Within hybrid DFT (HSE06), a Si dangling bond back-bonded to three O atoms near the interface of SiO2 on the polar (0001) and (000-1) faces of 4H-SiC (4.6 Å into the amorphous SiO2 from interface 1, the Si face, (0001), of 4H-SiC against SiO2, total charge +1, reaction: Si-H → bare Si + H on a nearby anion) (remark: one path at one site in one model; this method missed its lab check) is found to have an energy of the transition state relative to the neutral passivated site alone and a hole at the valence edge of 4H-SiC of 2.54 eV.